With DFT (PBEsol), we obtain for the band of the Si-O stretch of O bonded to In and Si (one mode per cell) at the reacting site after the step In-O-H* + HfCl4 → In-O-HfCl3* + HCl (earlier: InMe3 binds at O-H and loses Me as CH4, then H2O replaces the grafted group's Me with OH, releasing CH4 (twice)) on hydroxylated α-cristobalite SiO2(101) (single silanols, 4.9 OH/nm²) (supercell cross-section 1.6 nm²) (remark: not checked against measurements; another conformer than in r2SCAN+rVV10; the product may have lower forms) an absolute IR intensity A per cell (E-field perpendicular to the surface) of 160 km/mol.